gas-phase proton-transfer reaction SnCl4 + HI → SnCl3I + HCl
functional: transition-state theory with Eckart tunneling on r²SCAN-D4//ωB97X-D3(BJ)
remark: the same calculation in ωB97M-V missed its lab check on rates
log₁₀ of the second-order rate constant (cm³ molecule⁻¹ s⁻¹) in the infinite-pressure limit at 100 °C: -20.2
log₁₀ of the second-order rate constant (cm³ molecule⁻¹ s⁻¹) in the infinite-pressure limit at 200 °C: -18.7
log₁₀ of the second-order rate constant (cm³ molecule⁻¹ s⁻¹) in the infinite-pressure limit at 300 °C: -17.6
log₁₀ of the second-order rate constant (cm³ molecule⁻¹ s⁻¹) in the infinite-pressure limit at 400 °C: -16.8

Ruddlesden-Popper-type Ba2TiO4, (001) film at +2% biaxial strain, space group Cmcm, the ideal Ruddlesden-Popper cell's axes a ≤ b
functional: PBEsol
remark: the same calculation in r2SCAN+rVV10 missed its lab check; r2SCAN+rVV10 missed a lab check of how strain shifts anatase's soft mode
frequency of the soft mode polarized along a: 128 cm^-1
soft-mode frequency along the b axis: 128 cm^-1
frequency of the c-polarised soft phonon: 183 cm^-1
fractional soft-mode contribution to ε_ion along a: 0.45
soft-mode fraction of the ionic dielectric constant along b: 0.45
relative weight of the soft mode in the phonon part of the permittivity (E ∥ c): 0.51

SiCl2 on am-SiO2 with a surface OH concentration of 4.1×10¹⁴ cm⁻², coverage 0.69 per nm², reacted: its Si on 1 O and 1 Si, inserted into a surface bond, and in the surface 1 Si-O bond opened
functional: r²SCAN+rVV10
remark: this method missed its lab check; one small patch, and a learned potential made the glass; the surface is metastable, as it has a lower form; other products may be lower
E_ads for reactive adsorption from the gas phase (negative if exothermic): -2.11 eV

amorphous oxide with a metal composition of In:Ga:Zn = 4:1:1, In atom (bonded to 6 O; 3.61 Å from the defect) at an O vacancy holding one H (charge +1; as H on metal; the missing O was bonded to 2 In, 1 Ga and 1 Zn; nearest metals In at 2.1 Å, Ga at 2.1 Å, In at 2.2 Å, Zn at 2.4 Å and Zn at 3.4 Å)
functional: LAK on r²SCAN geometries
remark: such values missed their lab check, which had only other elements; a learned potential made the glass
QCC C_Q for In-115: -268 MHz

hydroxylated monoclinic HfO2(-111), with 2.3 terminal OH and 2.3 bridging OH per nm², surface O atom (bonded to H and Hf; accepting an H bond from O; level with the surface's top heavy atom; one of 3 alike)
functional: HSE06 ΔSCF on r²SCAN+rVV10 geometries
remark: its lab check passed, but had no case like this
O 1s core-electron binding energy (CEBE) relative to vacuum after calibration to a single measured line: 535.93 eV
oxygen 1s core-electron binding energy shift (ΔCEBE) from the same level in the substrate: 0.73 eV

Co(CO)3(NO) adsorbed on Co-precovered (2.7 nm⁻²) Si-terminated CoSi2(111), cell cross-section 1.12 nm^2
functional: rev-vdW-DF2
remark: an adsorbed state may be short-lived; it may split as it lands
shortest Co-Si distance (adsorbate Co, surface Si): 2.41 angstrom
shortest Co(adsorbate)–Co(surface) bond length: 2.45 angstrom
shortest C-Co distance (adsorbate C, surface Co): 2.01 angstrom
shortest C-Si distance (adsorbate C, surface Si): 2.38 angstrom
shortest O-Co distance (adsorbate O, surface Co): 2.13 angstrom
shortest N-Co distance (adsorbate N, surface Co): 1.79 angstrom

single W atom on free-standing ML 1H-MoS2 with an in-plane S divacancy, both vacancies in the top face at adjacent sites
functional: HSE06+rVV10 on r²SCAN+rVV10 geometries
remark: the same calculation in r2SCAN+rVV10 missed its lab check
transition-state energy for penetration relative to the free atom: -2.77 eV
energy at the top of the pass-through path measured from the adatom state on the pristine monolayer: -0.93 eV

reaction [Au(H2O)4]³⁺ + Br⁻ ⇌ [AuBr(H2O)3]²⁺ + H2O in aqueous solution
functional: ωB97M-V/SMD//B3LYP-D4 with no outer waters
remark: this method missed its lab check; the method's mean absolute error on like measurements is 8.1 log units
lg K for complex formation at 25 °C: 26.8
ΔG° of reaction at 25 °C: -152.8 kJ/mol

Al(C2H5)Cl* → Al(C2H5)* + Cl* on the Al-terminated RuAl(100) surface
functional: harmonic transition-state theory on RPBE//rev-vdW-DF2
log10 of the forward rate coefficient in s⁻¹ at 200 °C: 7.3
log10 of the forward rate coefficient in s⁻¹ at 300 °C: 8.3
log10 of the forward rate coefficient in s⁻¹ at 400 °C: 9.0
base-10 logarithm of the per-site reverse rate constant in s⁻¹ at 300 °C and unit coverages: 11.1

a-In-Zn-O (cation ratio In:Zn = 5:1), O atom (bonded to 3 In and 1 Zn; 2.95 Å from the defect) at an O vacancy holding two H (charge +2; as one H on metal and a hydroxyl; the missing O was bonded to 3 In; nearest metals In at 2.1 Å, In at 2.1 Å, In at 2.3 Å, In at 3.4 Å and In at 3.6 Å)
functional: r2SCAN
remark: not checked against measurements; a learned potential made the glass; includes a lasting rearrangement of the glass; without the cell's charged background, about 0.2 eV higher per unit of positive charge; with the core hole its sign may differ
O 1s BE shift (initial state only) vs. mean O BE of the defect-free film: 0.29 eV
initial-state O 1s core-level shift (CLS) from the same atom's binding energy in the pristine structure: 0.14 eV

amorphous Ga2O3, O atom (bonded to 3 Ga at 1.82 to 2.01 Å) (the higher in coupling of 2 such), defect-free, quenched sample 4
functional: HSE06 on r²SCAN geometries
remark: such values missed their lab check; a learned potential made the glass
¹⁷O quadrupolar coupling constant C_Q: 6.47 MHz

the gas-phase reaction PMe2(NEt2) → PMe2 + NEt2
functional: a collision-limit estimate on PBE0-D3(BJ)
remark: not checked against measurements
log10 of an upper bound on the high-pressure rate constant in s⁻¹ at 200 °C: -10.1
log10 of an upper bound on the high-pressure rate constant in s⁻¹ at 300 °C: -4.9
log10 of an upper bound on the high-pressure rate constant in s⁻¹ at 400 °C: -1.2

AlN (wurtzite), Be content 25% and Hf content 25% of cation sites, zero pressure, one Al24Be12Hf12N48 SQS, single-domain state
functional: r²SCAN+rVV10
remark: this method missed its lab check
piezoelectric strain constant d33: 18.0 pm/V
piezoelectric strain constant d31: -6.6 pm/V
piezoelectric strain constant d15: -0.1 pm/V
d33,f (clamped film, along c): 11.60 pm/V

Si [Fd-3m], interstitial S at the 90° Shockley partial, Burgers vector 1/6⟨112⟩, line along ⟨110⟩, glide plane (111), core structure: glide set, with the double-period reconstruction, one defect per 15.4 Å of line
functional: r2SCAN
d_NN(S), bulk, q = 0: 2.1 angstrom
Löwdin partial charge of S in the bulk for the 0 charge state: -0.22 e
bulk defect relaxation volume (q = 0): 18.8 Å3

dissociative electron attachment to gas-phase SeCl4 yielding SeCl3⁻ + Cl
functional: CCSD(T)//ωB97X-D3(BJ)
remark: not checked against measurements
thermodynamic threshold energy at 0 K: -2.14 eV

amorphous In-Ga oxide (In:Ga = 1:1), O atom (neighbours Ga at 1.84 Å (which has 4 O), Ga at 1.92 Å (4 O), In at 2.09 Å (5 O); 2.4 Å from the defect) at an O vacancy (charge +2; the missing O was bonded to 2 In and 1 Ga; nearest metals In at 2.2 Å, In at 2.2 Å, Ga at 2.3 Å, Ga at 3.5 Å and Ga at 3.5 Å)
functional: HSE06 on r²SCAN geometries
remark: such values missed their lab check; a learned potential made the glass
¹⁷O quadrupolar coupling constant C_Q: 6.56 MHz
η_Q: 0.35

solid Ru(C5H4Me)(CO)2Cl, molecular crystal, SG P21/c, 4 f.u./primitive cell
functional: rev-vdW-DF2
remark: this method missed its lab check on differences between like compounds; melting and decomposition are ignored; this method overstates metal-organics' vapor pressures, on average over tenfold; this functional's sublimation energies depend on the pseudopotentials
log10 of the 25 °C saturation vapor pressure in Pa: -1.7
log10 of the 50 °C saturation vapor pressure in Pa: -0.4
log10 of the 100 °C saturation vapor pressure in Pa: 1.7
log10 of the 150 °C saturation vapor pressure in Pa: 3.3
sublimation temperature T_sub at a vapour pressure of 1 mmHg: 384 K

surface Al vacancy on Al/Rh-terminated RhAl(211) (CsCl structure), unreconstructed surface
functional: r2SCAN
remark: not checked against measurements; this ideal face wouldn't be stable in equilibrium
jump attempt frequency across [01-1] in Vineyard's harmonic transition state theory: 90 THz
modulus of the imaginary normal-mode frequency at the saddle-point configuration, across [01-1]: 3.6 THz

amorphous HfO2 on amorphous In3GaZn2O8, O atom (bonded to 1 H at 0.96 Å, 1 Zn at 2.14 Å and 2 Hf at 2.15 to 2.76 Å; bonded to the added H; 1.0 Å into the amorphous HfO2 from the interface) at interstitial H (charge +1; 0.2 Å into the amorphous HfO2 from the interface) in a stack
functional: HSE06 ΔSCF
remark: atoms' shifts narrowly missed their lab check; one small model of the interface
O 1s binding energy shift with respect to the same atom without the defect: 2.49 eV

the reaction H2* + Br* → HBr* + H* on Si-terminated hexagonal MoSi2(10-11)
functional: rev-vdW-DF2
remark: this method missed its lab check; the surface itself rearranges; DFT didn't follow the whole path
E_act vs. separately adsorbed reactants: 1.25 eV

one excess H2O in molecular or dissociated (2 OH) form in a-InGaZnO4 with its density lowered to 5.53 g/cm³
functional: DD-PBE0
remark: a learned potential made the glass; not checked against measurements, and a related check on crystals missed
standard deviation over sites beside voids of the energy as two hydroxyls less that as the whole molecule: 0.28 eV

amorphous In-Ga-Zn oxide (In:Ga:Zn = 2:1:1), O atom (bonded to 4 In; 2.90 Å from the defect) at an O vacancy holding one H (charge +1; as H on metal; the missing O was bonded to 2 In and 2 Zn; nearest metals Zn at 2.0 Å, In at 2.2 Å, In at 2.2 Å, Zn at 2.5 Å and Zn at 3.5 Å)
functional: HSE06 on r²SCAN geometries
remark: such values missed their lab check; a learned potential made the glass
¹⁷O quadrupolar coupling constant C_Q: 2.12 MHz

Zr5Sn3N [P63/mcm], r2SCAN structure
functional: r²SCAN with spin–orbit coupling
average carrier speed at the Fermi level: 3.22 ×10⁵ m/s

4H-SiC, Cu_Si, 4H polytype, charge -2, spin 1/2, on the hexagonal site of Si, about Cs symmetry, nucleus: C with 4 Si at 1.88 to 1.91 Å, 4.75 Å from the atom with the most spin, mean of 2 alike
functional: DD-PBE0 on HSE06 geometries
carbon-13 contact hyperfine coupling: 9.12 MHz
¹³C anisotropic hyperfine parameter b (A∥ = a + 2b): 4.29 MHz
∫(ρ↑ − ρ↓) dV over the atom's Voronoi cell: 0.036 electrons